Calculated properties

Crystal  Space group  System  Functional  Result
Sc₂AuGa₃  P3m1, No. 156  +3.6% shear, axes [0001] and [11-20]  PBEsol  electronic density of states near the Fermi level (within about 0.2 eV) 0.289 states/eV per atom; total energy per atom referenced to zero strain 4.928 meV/atom; shear stress σs 2.430 GPa
Ni5AgCu4Sn2  Cm  -  r2SCAN  electronic density of states near the Fermi level (within about 0.4 eV) 0.513 states/eV per atom